trigonal PtS3Se3Sn2 in P3m1, No. 156, gallium-for-tin substitution (Ga_Sn) (site 1 of 2), 25% Ga substitution
functional: r²SCAN+D3(BJ)
remark: doubtful
total spin magnetic moment of the cell: 0.165 μ_B
largest local spin magnetic moment μ_spin: 0.116 μ_B

monoclinic CoCrCu2O4 in C2/m, No. 12, chlorine-for-oxygen substitution (Cl_O) (next to 3 Co and 1 Cu), 1 out of 16
functional: optB88-vdW
remark: doubtful
total spin magnetic moment of the cell: 0.979 μ_B

Mg2GeO4 in Fd-3m, Cd substituting for Ge, 1 in 8
functional: PBEsol+SOC
total spin magnetic moment of the cell: 1.997 μ_B
largest local spin magnetic moment μ_spin: 0.248 μ_B
maximum magnitude of the site-projected orbital moment: 0.017 μ_B

trigonal MnO6SrTe in P312, No. 149, neutral strontium interstitial (Sr_i), simulation box of 27 atoms
functional: r²SCAN+rVV10
total spin magnetic moment of the cell: 11 μ_B
largest local spin magnetic moment μ_spin: 3.387 μ_B

orthorhombic CoGeTe in Pbca, No. 61, neutral tellurium-on-cobalt antisite (Te_Co), simulation box of 24 atoms
functional: r²SCAN+rVV10
remark: doubtful: the moment doesn't fit the electron count, so bands are partly filled on this k-mesh
total spin magnetic moment of the cell: 0.720 μ_B
largest local spin magnetic moment μ_spin: 0.264 μ_B

tetragonal CsIrO4Rb2 in I-4m2, No. 119, sulfur-for-oxygen substitution (S_O), 1 out of 16
functional: r2SCAN meta-GGA
total spin magnetic moment of the cell: 8 μ_B
largest local spin magnetic moment μ_spin: 0.786 μ_B

Y2CN2O2 in P-3m1, Se substituting for N, 1 in 18
functional: DFT (PBEsol)
total spin magnetic moment of the cell: 1 μ_B
largest local spin magnetic moment μ_spin: 0.162 μ_B

monoclinic Br2Cl2CuRb2 in P21/c, No. 14, silver-for-copper substitution (Ag_Cu), 1 out of 4
functional: MS-PBEl
remark: doubtful: the moment doesn't fit the electron count, so bands are partly filled on this k-mesh
total spin magnetic moment of the cell: 2.493 μ_B
largest local spin magnetic moment μ_spin: 0.508 μ_B